DFT results

trigonal calcium orthogermanate [P-3m1, No. 164], temperature: 900 by Boltzmann equation in the hybrid HSE06 => direction-averaged lattice thermal conductivity κ_lat at 900 K from the HSE06 phonon BTE 1.64 W/m-K, lowest directional lattice thermal conductivity at 900 K from the Boltzmann transport equation with HSE06 1.27 W/m-K, ratio of maximum to minimum directional lattice thermal conductivity at 900 K from the Boltzmann transport equation with HSE06 1.89, average phonon broadening relative to mode frequency at 900 K from the BTE with the HSE06 hybrid functional 7.60 %, relative weight of the Wigner coherence term in κ_lat at 900 K (BTE with the HSE06 hybrid functional) 34.41 %